Computed values

r2SCAN+U+rVV10 shifted to the HSE06 gap gives monoclinic Fe$_2$SnBr$_8$ (C2/m) a theoretical onset above band gap of 0.00 eV, an onset of direct absorption at 10 per μm of 2.06 eV and an efficiency of an ideal solar cell 0.5 μm thick by direct absorption of 23.5 %. DFT (r2SCAN) predicts that tetragonal La$_2$Ni$_4$Ge$_3$Si (P$\bar{4}$m2) has an absorption of a small sphere in water (400 to 700 nm) of 19 μm²/μm³ and an absorption of a small sphere in water (700 to 1350 nm) of 7.8 μm²/μm³. r2SCAN+rVV10 predicts that monoclinic LaMnInSe$_3$ (P2$_1$/m) has a mean Bader charge (La) of 1.83 e, a mean Bader charge (Mn) of 1.07 e, a mean Bader charge (In) of 0.61 e and a mean Bader charge (Se) of -1.17 e. r2SCAN+U+rVV10 predicts that rhombohedral Na$_3$Tl$_3$VI$_8$ (R$\bar{3}$m) has a band centre from the valence band top (filled shells, I 5p) of -1.88 eV. DFT (r2SCAN) predicts that hexagonal HfTiSbP (P6$_3$mc) has a states at the Fermi level per eV per atom of its element (Hf 5d) of 0.34, a states at the Fermi level per eV per atom of its element (Ti 3d) of 0.58, a states at the Fermi level per eV per atom of its element (Sb 5s) of 0.007, a states at the Fermi level per eV per atom of its element (Sb 5p) of 0.043 and a states at the Fermi level per eV per atom of its element (P 3p) of 0.023. DFT (r2SCAN) predicts that orthorhombic Mg$_2$InGa$_6$ (Immm) has a field gradient Vzz (Mg) of -1.02 ×10²¹ V/m², a field gradient's asymmetry (Mg) of 0.19, a quadrupole coupling size (Mg) of 4.90 MHz, a highest NQR line (Mg) of 1.46 MHz, a field gradient Vzz (In) of 7.26 ×10²¹ V/m² and a field gradient's asymmetry (In) of 0.75. r2SCAN shifted to the HSE06 gap gives glaserite-type Cs$_3$NaMo$_2$O$_8$ a refractive index at 589 nm (across c) of 1.80 and a refractive index at 589 nm (along c) of 1.83. DFT (r2SCAN) gives tetragonal Y$_2$Ni$_3$ZnSn$_4$ (P$\bar{4}$m2) a formation energy of -0.5 eV per atom. DFT (r2SCAN) predicts that monoclinic NaGaAs (C2/m) has a theoretical least direct gap of 0.75 eV. DFT (r2SCAN) gives orthorhombic Co$_5$Si (Pmmn) a shear modulus of 70.6 GPa, a Young's modulus of 189 GPa, a Poisson ratio of 0.34, a density of 8.25 g/cm³, a hydrostatic bulk modulus of 192 GPa and a universal anisotropy index of 5.9. DFT (r2SCAN) gives orthorhombic ZrCoH$_3$ (Cmcm) an elastic constant (C44) of 70.9 GPa, an elastic constant (C55) of 89.6 GPa and an elastic constant (C66) of 85.7 GPa. DFT (r2SCAN) gives monoclinic BaMo$_2$H$_8$ (Cm) a states at the Fermi level per eV per atom of its element (Ba 5d) of 0.016, a states at the Fermi level per eV per atom of its element (Mo 4d) of 0.079 and a states at the Fermi level per eV per atom of its element (H 1s) of 0.004. DFT (r2SCAN) gives tetragonal La$_2$MgGa$_7$ (P$\bar{4}$m2) a nearest neighbours (Ga–Ga) of 2.48 Å, a nearest neighbours (Mg–Ga) of 2.68 Å and a nearest neighbours (La–Ga) of 3.33 Å. DFT (r2SCAN) gives orthorhombic RuTa$_2$O$_7$F (Cmmm) a nearest neighbours (Ru–O) of 1.90 Å, a nearest neighbours (Ta–O) of 1.91 Å and a nearest neighbours (Ta–F) of 2.07 Å. DFT (r2SCAN) predicts that Sc3Fe2Si4 (C2/m) has a net magnetic moment of 0.0 μB per atom. DFT (r2SCAN) gives orthorhombic Ca$_2$Pd$_3$Al$_9$ (Cmcm) a plasma frequency of 3.14 eV, a rms Fermi velocity of 6.15 ×10⁵ m/s, a resistivity times mean free path of 32.4 ×10⁻¹⁶ Ω m², a lowest plasma frequency of 2.19 eV, a highest plasma frequency of 3.56 eV and a resistivity times mean free path along best axis of 25.5 ×10⁻¹⁶ Ω m².